Calculated properties

Formula	Space group	Functional	Result
Ca3Ni8Cu	R-3m	r2SCAN	magnetisation 0.19 T; spin polarisation at Fermi level -46 %
RbNaTcF6	P-31c	r2SCAN	magnetisation 0.21 T
Ta5VFe4	P4/mmm	r2SCAN	magnetisation 0.20 T; spin polarisation at Fermi level 32 %
BiHfIrO6	P-31c	r2SCAN	magnetisation 0.19 T; spin polarisation at Fermi level -99 %